At the r2SCAN+rVV10 level, WRb<sub>2</sub>O<sub>4</sub> (C2/m, no. 12) shows a D<sub>calc</sub> of 5.03 g/cm3, a formation energy with respect to competing phases of -102 meV per atom and a cohesive energy of 5.45 eV/atom.
At the r2SCAN+rVV10 level, RhAlTe (P-3m1, no. 164) (spin polarisation off) shows a D<sub>calc</sub> of 6.34 g/cm3, a cohesive energy of 4.53 eV/atom and an electronic DOS g(E<sub>F</sub>) of 0.65 per eV per atom.
At the r²SCAN level, CaBi2O4Br (P4/mmm) shows a D<sub>calc</sub> of 7.10 g/cm3, a cohesive energy of 4.08 eV/atom and an electronic DOS g(E<sub>F</sub>) of 0.51 per eV per atom.
According to r2SCAN+rVV10, In<sub>2</sub>HgCsSb<sub>3</sub> (P4<sub>2</sub>/mmc, no. 131) has a D<sub>calc</sub> of 5.91 g/cm3, a formation energy with respect to competing phases of 55 meV per atom, a cohesive energy of 2.44 eV/atom and an electronic DOS g(E<sub>F</sub>) of 0.06 per eV per atom.
According to PBE, PbSiO<sub>3</sub> (Pna2<sub>1</sub>, no. 33) has a D<sub>calc</sub> of 5.58 g/cm3 and a cohesive energy of 5.53 eV/atom. As measured, PbSiO3 (monoclinic, P2/c) has a density of 6.49 g/cm³ (293 K).
According to r2SCAN+U, V<sub>3</sub>Mg<sub>2</sub>O<sub>5</sub> (R3m, no. 160) has a D<sub>calc</sub> of 4.77 g/cm3 and a formation energy with respect to competing phases of 13 meV per atom.
At the r²SCAN level, Pd<sub>3</sub>Rb<sub>2</sub>Te<sub>4</sub> (R-3m, no. 166) shows a D<sub>calc</sub> of 5.40 g/cm3, a formation energy with respect to competing phases of 10 meV per atom and a cohesive energy of 3.27 eV/atom.
According to r2SCAN+U, CoLiRb<sub>2</sub>F<sub>6</sub> (P-1, no. 2) has a D<sub>calc</sub> of 4.14 g/cm3 and a formation energy with respect to competing phases of -16 meV per atom.
According to r2SCAN+rVV10, LaNaS<sub>2</sub> (R-3m, no. 166) has a D<sub>calc</sub> of 3.74 g/cm3, a formation energy with respect to competing phases of -43 meV per atom and a cohesive energy of 5.01 eV/atom.
At the r2SCAN+rVV10 level, V<sub>2</sub>O<sub>5</sub> (C2/m, no. 12) (spin polarisation off) shows a D<sub>calc</sub> of 3.28 g/cm3 and a cohesive energy of 5.91 eV/atom. Experimentally, V2O5 (Pmmn) has a cohesive energy of 5.6292 eV per atom (0 K). Experimentally, V2O5 (shcherbinaite, Pmmn) has a density of 3.36 g/cm³ (synthetic).
At the r2SCAN+rVV10 level, MnOF (Pmmn, no. 59) shows a D<sub>calc</sub> of 4.60 g/cm3, a formation energy with respect to competing phases of 104 meV per atom, a cohesive energy of 4.79 eV/atom and an electronic DOS g(E<sub>F</sub>) of 0.28 per eV per atom.
According to PBE, Pt<sub>3</sub>Y<sub>7</sub> (P6<sub>3</sub>mc, no. 186) has a D<sub>calc</sub> of 7.44 g/cm3, a formation energy with respect to competing phases of 18 meV per atom, a cohesive energy of 5.42 eV/atom and an electronic DOS g(E<sub>F</sub>) of 1.52 per eV per atom.
At the r2SCAN+rVV10 level, cinnabar (HgS) (P3<sub>1</sub>21, no. 152) shows a D<sub>calc</sub> of 8.11 g/cm3, a formation energy with respect to competing phases of -158 meV per atom and a cohesive energy of 2.15 eV/atom. Measurements on it find a density of 8.1 g/cm³ (alpha, 298 K). Measurements on HgS (phase not stated) find a cohesive energy of 2.04 eV per atom (298 K).
According to r2SCAN+rVV10, rubidium-intercalated graphite (RbC<sub>8</sub>) has a D<sub>calc</sub> of 2.54 g/cm3, a formation energy with respect to competing phases of -14 meV per atom, a cohesive energy of 7.00 eV/atom and an electronic DOS g(E<sub>F</sub>) of 0.19 per eV per atom.
According to r²SCAN, Tc<sub>4</sub>Li<sub>6</sub>O<sub>17</sub> (P1, no. 1) (spin polarisation off) has a D<sub>calc</sub> of 3.46 g/cm3 and a cohesive energy of 4.85 eV/atom.
At the r2SCAN+rVV10 level, PdNiO<sub>3</sub> (R-3, no. 148) shows a D<sub>calc</sub> of 7.01 g/cm3, a formation energy with respect to competing phases of -3 meV per atom and a cohesive energy of 4.43 eV/atom.
According to PBE, vacancy-ordered double perovskite Rb2SnBr6 (Fm-3m) has a D<sub>calc</sub> of 3.83 g/cm3, a formation energy with respect to competing phases of -48 meV per atom and a cohesive energy of 2.66 eV/atom.
According to r²SCAN, NaSiBO<sub>4</sub> (Pca2<sub>1</sub>, no. 29) has a D<sub>calc</sub> of 2.81 g/cm3, a formation energy with respect to competing phases of 7 meV per atom and a cohesive energy of 6.05 eV/atom.
According to r²SCAN, CuF<sub>3</sub> (Pm-3m, no. 221) has a D<sub>calc</sub> of 3.88 g/cm3 and a cohesive energy of 3.25 eV/atom.
According to r²SCAN, Ba2Nb3O9 (P-3m1) has a D<sub>calc</sub> of 5.89 g/cm3, a formation energy with respect to competing phases of 20 meV per atom, a cohesive energy of 6.60 eV/atom and an electronic DOS g(E<sub>F</sub>) of 0.18 per eV per atom.
At the r2SCAN+rVV10 level, CdPoO3 (Pna21) shows a D<sub>calc</sub> of 8.67 g/cm3, a formation energy with respect to competing phases of -12 meV per atom and a cohesive energy of 3.70 eV/atom.
According to PBE, Ba3AlS4Cl (I4/mcm) has a D<sub>calc</sub> of 4.07 g/cm3, a formation energy with respect to competing phases of 14 meV per atom and a cohesive energy of 4.53 eV/atom.
At the r²SCAN level, O1-NiO<sub>2</sub> (P-3m1, no. 164) shows a D<sub>calc</sub> of 4.90 g/cm3 and a cohesive energy of 4.33 eV/atom.
According to PBE, ZnO has a D<sub>calc</sub> of 5.48 g/cm3, a formation energy with respect to competing phases of -890 meV per atom and a cohesive energy of 3.54 eV/atom. Experimentally, it has a density of 5.66 g/cm³ (zincite, 293 K) and a cohesive energy of 174 kcal/mol.
At the PBE level, AlCoNaH<sub>5</sub> (P4/nmm, no. 129) shows a D<sub>calc</sub> of 2.87 g/cm3, a formation energy with respect to competing phases of 43 meV per atom, a cohesive energy of 2.76 eV/atom and an electronic DOS g(E<sub>F</sub>) of 0.02 per eV per atom.
According to r2SCAN+U, Mn<sub>3</sub>Cs<sub>8</sub>F<sub>16</sub> (P4/mmm, no. 123) has a D<sub>calc</sub> of 4.45 g/cm3, a formation energy with respect to competing phases of 46 meV per atom and an electronic DOS g(E<sub>F</sub>) of 0.09 per eV per atom.
According to PBE, Cs5GdO4 (I-4) has a D<sub>calc</sub> of 4.07 g/cm3, a formation energy with respect to competing phases of 36 meV per atom and a cohesive energy of 3.57 eV/atom.
At the r2SCAN+rVV10 level, Sn<sub>2</sub>Tl<sub>2</sub>Se<sub>3</sub> (C2/c, no. 15) shows a D<sub>calc</sub> of 7.07 g/cm3, a formation energy with respect to competing phases of 9 meV per atom and a cohesive energy of 3.27 eV/atom.
At the r²SCAN level, Ni7Rh4H4 (I4/mmm) shows a D<sub>calc</sub> of 9.89 g/cm3, a formation energy with respect to competing phases of 37 meV per atom, a cohesive energy of 4.22 eV/atom and an electronic DOS g(E<sub>F</sub>) of 0.79 per eV per atom.
According to r2SCAN+U, FeNi<sub>3</sub>LiO<sub>5</sub> (Cm, no. 8) has a D<sub>calc</sub> of 5.83 g/cm3.
According to r2SCAN+rVV10, AuLi<sub>2</sub>Cl<sub>3</sub> (R-3m, no. 166) has a D<sub>calc</sub> of 4.58 g/cm3, a formation energy with respect to competing phases of 26 meV per atom and a cohesive energy of 3.34 eV/atom.
According to r2SCAN+U, FeMn<sub>2</sub>LiO<sub>4</sub> (I-42m, no. 121) has a D<sub>calc</sub> of 4.04 g/cm3 and a formation energy with respect to competing phases of 13 meV per atom.